amorphous In-Zn oxide (In:Zn = 1:5), Zn atom (bonded to 4 O at 1.95 to 2.05 Å), defect-free, quenched sample 2 by HSE06 on r2SCAN geometries (remark: such values missed their lab check; a learned potential made the glass) => electric quadrupole interaction constant C_Q(⁶⁷Zn) 22.0 MHz
amorphous InGaZnO4 (cooled at 3 K/ps), In atom (bonded to 5 O; 3.51 Å from the defect) at an O vacancy holding two H (charge +2; as one H on metal and a hydroxyl; the missing O was bonded to 1 In, 1 Ga and 2 Zn; nearest metals Ga at 1.9 Å, Zn at 2.1 Å, Zn at 2.5 Å, In at 2.6 Å and Ga at 3.5 Å) by r2SCAN (remark: not checked against measurements; a learned potential made the glass; includes a lasting rearrangement of the glass; without the cell's charged background, about 0.2 eV higher per unit of positive charge; with the core hole its sign may differ) => initial-state In 1s core-level binding energy shift relative to the In average in the defect-free film 0.07 eV, In 1s binding energy shift in the initial-state approximation, relative to the same atom without the defect 0.20 eV